{"formula": "V_O in a-In-Sn-O (In:Sn = 5:1)", "case": "averaged over sites, EF = CBM, ½O₂ reference", "xc": "HSE06 (relaxed in HSE06)", "remark": "a learned potential made the glass; not checked against measurements; some of its traps are shallow in r2SCAN, and may ionise in a larger cell; at some sites another trap is over 1 eV lower", "E_f (q = 0) [eV]": 3.29}
{"formula": "F on O's site in amorphous Ga-Zn oxide (Ga:Zn = 1:1)", "case": "mean over 5 sites with 1 Ga + 1 Zn around the defect's anion, Fermi level at the conduction band minimum, against ½F2 and ½O2", "xc": "HSE06", "remark": "a learned potential made the glass; not checked against measurements", "E_f (q = +1) [eV]": 0.11}
{"formula": "CN on the θ-CuAl₂(101) surface terminated by Al and Cu", "xc": "r²SCAN+rVV10//rev-vdW-DF2", "remark": "the same calculation in rev-vdW-DF2 missed its lab check", "formation energy taking CH₄(g), NH₃(g) and H₂(g) as reference states [eV]": 2.56}
{"formula": "interstitial O near the interface of Al2O3 on cation-terminated In0.5Ga0.5As(001)", "case": "0.7 Å into the In0.5Ga0.5As from interface 2, the lower cation-terminated (001) face of In0.5Ga0.5As against Al2O3, bonded to 1 As + 1 In at charge +2, bonded to 1 Al + 1 Ga + 1 In at charge -2, Fermi level at the VBM of In0.5Ga0.5As, against O2 molecules", "xc": "r2SCAN", "remark": "one site in one model; includes a wider rearrangement of the stack; the defect moves or rebonds away from this site; not converged with the cell's size; its depth differs with its charge; not checked against measurements", "E_f (q = -1) [eV]": -0.77}
{"formula": "CH₃CHOH on EtCp-precovered Rh(111) (1.9 EtCp/nm²)", "case": "lateral cell area: 1.57 nm²", "xc": "RPBE//rev-vdW-DF2", "remark": "the same calculation in rev-vdW-DF2 missed its lab check on clean surfaces", "formation energy taking CH₄(g), H₂O(g) and H₂(g) as reference states [eV]": 2.37}
{"formula": "AlBr₂ on the Al-terminated (110) surface of D0₂₃ ZrAl₃", "xc": "optB88-vdW//rev-vdW-DF2", "remark": "the same calculation in rev-vdW-DF2 missed its lab check", "formation energy with Al(s), HBr(g) and H₂(g) as reference states [eV]": -3.71}
{"formula": "a Ga vacancy near the interface of pseudomorphic Al0.25Ga0.75N on GaN(0001)", "case": "6.2 Å into the GaN from interface 1, the Ga face, (0001), of GaN against Al0.25Ga0.75N, at a site bonded to 4 N, Fermi level at the VBM of GaN, against α-Ga", "xc": "HSE06", "remark": "one site in one model; a broken-symmetry spin state; a hybrid's energy for a metal is a doubtful reference; not checked against measurements", "E_f (q = +1) [eV]": 7.14}
{"formula": "atomic H on MeCp-precovered (1.9 nm⁻²) Ru(0001)", "case": "lateral cell area: 1.59 nm²", "xc": "rev-vdW-DF2", "remark": "this method missed its lab check on clean surfaces", "E_f [reference species: H₂(g)] [eV]": -0.67}
{"formula": "CH2CH2OH adsorbed on Ir(111) precovered with 1.9 (MeCp) per nm²", "case": "1.61 nm² cell", "xc": "RPBE//rev-vdW-DF2", "remark": "the same calculation in rev-vdW-DF2 missed its lab check on clean surfaces", "formation energy taking CH₄(g), H₂O(g) and H₂(g) as reference states [eV]": 2.79}
{"formula": "CH adsorbed on Al/Ni-terminated NiAl(110) precovered with 5.3 Al(CH3) per nm²", "case": "0.94 nm² cell", "xc": "rev-vdW-DF2", "remark": "this method missed its lab check on clean surfaces", "reaction energy of formation from gaseous CH₄ and gaseous H₂ [eV]": 1.49, "adsorption energy difference from the bare surface (positive if weaker) [eV]": 0.05}
{"formula": "CH3CC adsorbed on Al/Cu-terminated η2-CuAl(001) (axes b < c < a)", "xc": "r²SCAN+rVV10//rev-vdW-DF2", "remark": "the same calculation in rev-vdW-DF2 missed its lab check", "reaction energy of formation from gaseous CH₄ and gaseous H₂ [eV]": 4.33}
{"formula": "AlH(CH₃)_ad on the mixed Al–Rh termination of RhAl(110) already covered by Rh adatoms at an areal density of 15.8 nm⁻²", "case": "lateral cell area: 1.01 nm²", "xc": "RPBE//rev-vdW-DF2", "remark": "the same calculation in rev-vdW-DF2 missed its lab check on clean surfaces; a bond is so stretched that an adsorbate may be little more than its pieces; a pose with a barely broken bond is lower; an adsorbed state may be short-lived", "formation energy relative to Al(s) and CH₄(g) [eV]": -1.34, "adsorption energy difference from the bare surface (positive if weaker) [eV]": -0.39}
{"formula": "SiH3 adsorbed on Si-terminated Mo3Si(110) precovered with 5.9 O per nm²", "case": "1.35 nm² cell", "xc": "r²SCAN+rVV10//rev-vdW-DF2", "remark": "the same calculation in rev-vdW-DF2 missed its lab check on clean surfaces", "reaction energy of formation from gaseous SiH₄ and gaseous H₂ [eV]": -1.35, "adsorption energy difference from the bare surface (positive if weaker) [eV]": -0.04}
{"formula": "cyclo[CCCCHCHCH] adsorbed on Si-terminated tetragonal WSi2(112) precovered with 14.5 Si per nm²", "case": "lateral cell area: 1.24 nm²", "xc": "optB88-vdW//rev-vdW-DF2", "remark": "the same calculation in rev-vdW-DF2 missed its lab check on clean surfaces; the surface itself rearranges; the layer rearranges into a lower form than its reference; the search may have missed a lower arrangement of the layer", "reaction energy of formation from gaseous CH₄ and gaseous H₂ [eV]": 6.29, "adsorption energy difference from the bare surface (positive if weaker) [eV]": -0.28}
{"formula": "O interstitial near the amorphous HfO₂/monolayer MoS₂ interface", "case": "5.5 Å into the amorphous HfO2 from interface 1, bonded to 1 Hf + 1 O at charge +1, bonded to 3 Hf at charge -2, Fermi level at the VBM of monolayer MoS2, against O2 molecules", "xc": "HISS", "remark": "one site in one model; includes a wider rearrangement of the stack; the defect moves or rebonds away from this site; its depth differs with its charge; not checked against measurements", "E_f (q = -1) [eV]": 2.58, "E_f (q = -2) [eV]": 3.57}
{"formula": "interstitial O near the interface of amorphous HfO2 on amorphous InGaZnO4", "case": "3.2 Å into the amorphous HfO2 from interface 2, bonded to 1 Hf + 1 O at charge +2, bonded to 1 Ga + 2 In + 1 Zn at charge -2, Fermi level at the VBM of amorphous InGaZnO4, against O2 molecules", "xc": "HSE06", "remark": "one site in one model; the defect moves or rebonds away from this site; its depth differs with its charge; not checked against measurements", "E_f (q = -1) [eV]": 3.51}